Calculated properties

Formula; Symmetry; Method; Powder SHG coefficient [pm/V]; Maximum SHG coefficient d for parallel pump and harmonic polarizations [pm/V]; Miller's delta [pm/V]
BaSrMgBi2; Cmc2_1; r2SCAN; 14.1; 21.8; 0.018
Cu2ZnSiTe2S2; C2; r2SCAN; 37.3; 64.4; 0.079
IrSiS; P21; r2SCAN; 57.1; 127; 0.026
Ag2ScInS4; I-4; r2SCAN; 23.4; 32.0; 0.187
zinc monosulfide; P3m1; r2SCAN; 5.78; 11.4; 0.067
Al5Sb3Te3; Pmm2; r2SCAN; 40.5; 59.6; 0.096
Ba4Ti11O26; P1; r2SCAN; 1.91; 3.32; 0.032
LiSr4Si4N8F; P4nc; r2SCAN; 0.28; 0.30; 0.008